crystal & symmetry & theory & result & observed \\
\hline
Cd1 Mg1 Se1 Te1 & R3m, rhombohedral & hybrid DFT (HSE06) & ε∞ 5.57; refr. index 2.36; linear birefringence 0.026; reflectivity below the band gap 0.164; electronic contribution to the polarizability 17.5 Å³ per formula unit & - \\
Ce1 Na1 Se2 & R-3m, rhombohedral & r2SCAN+rVV10 and HSE06 & ε∞ 5.30; ε_ionic 7.24; refr. index 2.30; linear birefringence 0.253; reflectivity below the band gap 0.155; electronic contribution to the polarizability 15.4 Å³ per formula unit & - \\
Cs2SrP2O7 & C2/c & DFT (r2SCAN) & ε∞ 2.63; ε_ionic 5.07; refr. index 1.62; linear birefringence 0.031; reflectivity below the band gap 0.056; electronic contribution to the polarizability 17.5 Å³ per formula unit & - \\
X2-Er2SiO5 & - & hybrid DFT (HSE06) & ε∞ 3.17; refr. index 1.78; linear birefringence 0.021; reflectivity below the band gap 0.079; electronic contribution to the polarizability 10.4 Å³ per formula unit & refractive index 1.807 (at 589 nm, least principal value) \\